Simulation summary

- EuZr(AsO4)2 (space group C2/m, No. 12): r2SCAN net magnetic moment μ 0.00 μB per atom
- ordered Cs0.5Rb0.5FeBr4 (space group P-1, No. 2): r2SCAN+U+rVV10 net magnetic moment μ 0.00 μB per atom
- BaMoF7 (space group P21/c, No. 14): r2SCAN+U net magnetic moment μ 0.11 μB per atom
- Na2NiAlF7 weberite: r2SCAN+U net magnetic moment μ 0.00 μB per atom [observed: saturation moment per atom = 0.00755 μB (spontaneous moment, extrapolated to 0 K, magnetisation)]
- KMgFe2Cl8 (space group C2/m, No. 12): r2SCAN+U+rVV10 net magnetic moment μ 0.75 μB per atom
- Li2CeMoO4 (space group I-4m2, No. 119): r2SCAN+U net magnetic moment μ 0.00 μB per atom
- CuMg14FeO16 (space group Pmmm, No. 47): r2SCAN+U net magnetic moment μ 0.11 μB per atom
- La4PN2Te2 (space group C2/m, No. 12): r2SCAN+rVV10 net magnetic moment μ 0.00 μB per atom